DFT results

Formula, Symmetry, System, Method, Remark, Result
Ta10IrPd, "P-1, No. 2", -, MS0, -, "near-Fermi-level density of states (DOS, window half-width ≈ 0.4 eV) 0.645 states/eV per atom"
Ti2NbSi6, "C222, No. 21", "neutral Nb_Si center (10-fold site), 36-atom cell", r²SCAN, -, mean radial shift ⟨Δr⟩ of the defect's first neighbours (negative if inward) 0.053 angstrom; maximum change in position of a host atom 0.111 angstrom
Ti3VFe4, "P4/mmm, No. 123", -, MACE-MPA-0 (machine-learned potential), -, B0 172 GPa
ScCoGa3, Pm-3m, "neutral Ga vacancy (14-fold site), 30-atom cell, from the pure elements", GGA-PBEsol, -, E_f 0.90 eV
WMo4S4Se6, -, "Te_Se center (site 1 of 6) in a sheet, 1 in 12", GGA-PBEsol, doubtful, CBM depth below vacuum 4.02 eV
LaIrGe, -, "(001) film, about 10 Å thick (on the ordered crystal's own axes)", HSE, -, computed E_gap 0.00 eV
Sr5N2SeS, Cm, -, GGA-PBEsol, doubtful, ⟨ε∞⟩ 6.198; static refractive index n(0) averaged over directions 2.490
Ag2CuAl, P4mm, "Ga substituting for Al, 1 in 8", GGA-PBEsol, -, "near-Fermi-level density of states (DOS, window half-width ≈ 0.4 eV) 0.251 states/eV per atom"
Sc2Hf2Co3, "R-3m, No. 166", "(10-11) facet, 11.2 Å film", HSE, -, computed E_gap 0.00 eV
Ca3Pd, "Pnma, No. 62", "(1 0 0) facet, 7.7 Å film", optPBE-vdW, -, computed E_gap 0.00 eV
FeAuSb4, "P2_1/c, No. 14", "Pd_Au center, 1 in 4", GGA-PBEsol, -, "near-Fermi-level density of states (DOS, window half-width ≈ 0.4 eV) 0.614 states/eV per atom"
Pt3AuB4, C222, -, r²SCAN, -, crystallographic density Dx 12.28 g/cm^3; average nearest-neighbour interatomic distance 1.938 angstrom; lattice parameter a 5.453 angstrom; length of lattice vector b 7.343 angstrom; unit-cell parameter c 5.575 angstrom; mean bond length at the Pt site for 4-fold coordination 2.167 angstrom